Computed values

ScLuAl2O6 [I-42m] by DFT-PBEsol => cell volume per atom 9.6 Å^3/atom
ordered Cd0.5Zn0.5S [R3m, no. 160], -0.8% uniaxial strain along [0001] by PET-OMat-S (machine-learned potential) => energy relative to the unstrained structure 0.441 meV atom⁻¹, uniaxial stress (tension positive) -0.745 GPa
ScBN2 [Amm2, no. 38] by r2SCAN+rVV10 => near-Fermi-level density of states (DOS, window half-width ≈ 0.4 eV) 0.030 states/eV per atom
BiTaSe4 [P-6m2, no. 187], +3% biaxial strain in the (0001) plane by PBE+D3(BJ) => unit-cell edge length a 3.662 Å, cell parameter along the c axis 12.85 Å, calculated density 7.855 g/cm3, mean distance to the closest neighbouring atom 2.768 Å, d_min(Se–first shell) 2.655 Å, longest Se bond length in the first coordination shell 2.882 Å